DFT results

PBEsol run on calcium sulfide (Ca4S3) (space group R-3m), (10-11)-oriented surface, 6.8 Å film finished: WF = 3.6 eV
HSE06 run on Au4Al3 (space group I4/mmm), (110) surface, 7.3 Å film finished: WF = 4.7 eV
PBEsol+D4 run on (100) UPS surface (space group P4/nmm), 7.4 Å film finished: WF = 4.0 eV
r²SCAN run on (110) Heusler InAg2Er surface, 4.9 Å film finished: WF = 3.5 eV
BEEF-vdW run on yttrium scandium sulfide (YSc5S6) (space group C2/m), (010)-oriented surface, 11.0 Å film finished: WF = 3.3 eV
LDA run on vanadium tin selenide (VSn2Se6) (space group C2/m), 2D sheet, 1 layer finished: WF = 5.7 eV
r²SCAN run on (110) ordered Ta0.2Nb0.8Ru surface (space group P4/m), 10.1 Å film finished: WF = 4.1 eV
r²SCAN run on TiNb2Mo3 intermetallic (space group Amm2), (010)-oriented surface, 6.8 Å film finished: WF = 4.7 eV
r²SCAN run on LaBi2Sb2 (space group Cmcm), (001) surface, 9.5 Å film finished: WF = 3.9 eV
r²SCAN run on Rh3Pd intermetallic (space group P4/mmm), (110)-oriented surface, 3.8 Å film finished: WF = 5.1 eV
LDA run on IrRh intermetallic (space group Pmmn), (100)-oriented surface, 12.1 Å film finished: WF = 4.9 eV
PBEsol run on CoCu2Al4 intermetallic (space group R-3m), (11-20)-oriented surface, 6.9 Å film finished: WF = 4.3 eV